formula & space group & method & mh* (harmonic average over directions) [m_0] & median optical transition energy [eV] \\
\hline
Al2SeSCl2 & #6 & PBEsol+D3 & 0.974 & 7.205 \\